DFT results

HSE06 hybrid DFT predicts that the Bi₂SSe₂ (001) surface [Pnma] (17.3 Å thick) has an ionization potential of 5.70 eV.